Computed values

r²SCAN+U gives tetragonal CdFe2F6 [P42/mnm, tetragonal] a volumetric mass density of 4.73 g/cm^3 and an energy relative to competing phases of 23 meV/atom. DFT-r2SCAN predicts that hexagonal Ca3InO2 [P63/mmc, hexagonal] has a volumetric mass density of 3.96 g/cm^3, an energy relative to competing phases of 133 meV/atom, an E_coh per atom of 4.60 eV/atom and a N(EF) of 0.21 per eV per atom. DFT-r2SCAN predicts that MgSi10N14 [P21/m] has a volumetric mass density of 3.00 g/cm^3, an energy relative to competing phases of 78 meV/atom and an E_coh per atom of 5.84 eV/atom. DFT-r2SCAN predicts that cubic LaCoS [F-43m, cubic] has a volumetric mass density of 6.71 g/cm^3, an energy relative to competing phases of 882 meV/atom and an E_coh per atom of 4.61 eV/atom. DFT-r2SCAN predicts that trigonal Sr6Ca2ScO9 [P-31m, trigonal] has a volumetric mass density of 4.75 g/cm^3, an energy relative to competing phases of 76 meV/atom, an E_coh per atom of 5.48 eV/atom and a N(EF) of 0.14 per eV per atom. r²SCAN+rVV10 gives monoclinic Sc3S4 [C2/m, monoclinic] a volumetric mass density of 3.14 g/cm^3, an energy relative to competing phases of -11 meV/atom, an E_coh per atom of 5.79 eV/atom and a N(EF) of 0.30 per eV per atom. DFT-r2SCAN gives rhombohedral Mg5Re2H12 [R-3m, rhombohedral] a volumetric mass density of 4.57 g/cm^3, an energy relative to competing phases of 26 meV/atom and an E_coh per atom of 3.00 eV/atom. r²SCAN+rVV10 predicts that tetragonal Ac5InTe4 [I4/m, tetragonal] has a volumetric mass density of 7.67 g/cm^3, an energy relative to competing phases of -1 meV/atom, an E_coh per atom of 4.73 eV/atom and a N(EF) of 0.39 per eV per atom. r²SCAN+rVV10 predicts that trigonal In4As2Se9 [P31m, trigonal] has a volumetric mass density of 5.89 g/cm^3, an energy relative to competing phases of 10 meV/atom and an E_coh per atom of 3.22 eV/atom. DFT-r2SCAN predicts that rhombohedral Lu6BeI12 [R-3, rhombohedral] has a volumetric mass density of 6.06 g/cm^3, an energy relative to competing phases of 34 meV/atom and an E_coh per atom of 3.64 eV/atom. DFT-r2SCAN predicts that tetragonal PdSi3As4 [I-42m, tetragonal] has a volumetric mass density of 4.78 g/cm^3, an energy relative to competing phases of 169 meV/atom, an E_coh per atom of 3.74 eV/atom and a N(EF) of 0.01 per eV per atom. DFT-r2SCAN predicts that cubic Dy6ErS8 [Fm-3m, cubic] has a volumetric mass density of 7.01 g/cm^3, an energy relative to competing phases of -4 meV/atom and a N(EF) of 0.30 per eV per atom. r²SCAN+U predicts that T′-La2CuO4 [I4/mmm] has a volumetric mass density of 6.68 g/cm^3 and an energy relative to competing phases of -20 meV/atom. Experimentally, La2CuO4 (Cmce) has a density of 7.03 g/cm³ (single crystal, annealed in N2). r²SCAN+U gives KNiO2 [C2/m] a volumetric mass density of 4.56 g/cm^3 and an energy relative to competing phases of 54 meV/atom. DFT-r2SCAN predicts that tetragonal AgBS2 [I-42d, tetragonal] has a volumetric mass density of 4.70 g/cm^3, an energy relative to competing phases of 44 meV/atom and an E_coh per atom of 4.07 eV/atom. r²SCAN+rVV10 gives KLaCd2Te4 [P-3m1] a volumetric mass density of 5.17 g/cm^3 and an E_coh per atom of 3.31 eV/atom. r²SCAN+rVV10 gives rhombohedral Tl2PbCr2O8 [R-3m, rhombohedral] a volumetric mass density of 7.00 g/cm^3, an energy relative to competing phases of -8 meV/atom and an E_coh per atom of 4.59 eV/atom. DFT-r2SCAN predicts that delafossite copper scandium oxide [R-3m, rhombohedral] has a volumetric mass density of 4.57 g/cm^3 and an energy relative to competing phases of 16 meV/atom. r²SCAN+rVV10 gives orthorhombic Cs9In5As8 [Ccce, orthorhombic] a volumetric mass density of 4.90 g/cm^3 and an E_coh per atom of 2.63 eV/atom. r²SCAN+U predicts that triclinic CaVO3 [P-1, triclinic] has a volumetric mass density of 3.88 g/cm^3 and an energy relative to competing phases of 69 meV/atom. Experiment gives CaVO3 (perovskite type, Pnma) a density of 4.291 g/cm³ (X-ray cell volume). r²SCAN+rVV10 predicts that monoclinic AlNOF4 [Pc, monoclinic] has a volumetric mass density of 2.87 g/cm^3, an energy relative to competing phases of -7 meV/atom and an E_coh per atom of 4.59 eV/atom. DFT-r2SCAN predicts that GeB2O5 [C2] has a volumetric mass density of 3.62 g/cm^3, an energy relative to competing phases of 77 meV/atom and an E_coh per atom of 6.00 eV/atom. DFT-r2SCAN predicts that triclinic AgNiCoO4 [P-1, triclinic] has a volumetric mass density of 6.21 g/cm^3 and an E_coh per atom of 4.33 eV/atom. DFT-r2SCAN gives luzonite-type In0.25Ga0.75As a volumetric mass density of 5.36 g/cm^3, an energy relative to competing phases of 20 meV/atom and an E_coh per atom of 3.22 eV/atom. DFT-PBEsol predicts that rhombohedral Li2Si13C13 [R3m, rhombohedral] has a volumetric mass density of 2.97 g/cm^3 and an energy relative to competing phases of 38 meV/atom. DFT-r2SCAN predicts that trigonal Al2TaN3 [P3m1, trigonal] has a volumetric mass density of 7.27 g/cm^3 and an E_coh per atom of 6.24 eV/atom. DFT-r2SCAN gives tetragonal BaCu2S4 [P42/mnm, tetragonal] a volumetric mass density of 4.23 g/cm^3, an energy relative to competing phases of 184 meV/atom and an E_coh per atom of 3.79 eV/atom. DFT-r2SCAN predicts that Ta7W [Im-3m] has a volumetric mass density of 17.03 g/cm^3, an energy relative to competing phases of 22 meV/atom, an E_coh per atom of 7.97 eV/atom and a N(EF) of 1.11 per eV per atom. r²SCAN+rVV10 gives rhombohedral MgBi2 [R-3m, rhombohedral] a volumetric mass density of 7.95 g/cm^3, an energy relative to competing phases of 101 meV/atom, an E_coh per atom of 2.36 eV/atom and a N(EF) of 0.11 per eV per atom. DFT-r2SCAN predicts that MgC2 [P42/mnm] has a volumetric mass density of 2.10 g/cm^3, an energy relative to competing phases of 310 meV/atom and an E_coh per atom of 5.34 eV/atom. In experiments on it, the density is 2.073 g/cm³ (X-ray). r²SCAN+rVV10 predicts that monoclinic Na4SnGeBr2Cl6 [Pm, monoclinic] has a volumetric mass density of 3.09 g/cm^3, an energy relative to competing phases of 40 meV/atom and an E_coh per atom of 3.21 eV/atom. r²SCAN+rVV10 gives orthorhombic ordered Cd0.5Zn0.5Sb [Pca21, orthorhombic] a volumetric mass density of 6.63 g/cm^3, an energy relative to competing phases of 2 meV/atom and an E_coh per atom of 2.20 eV/atom.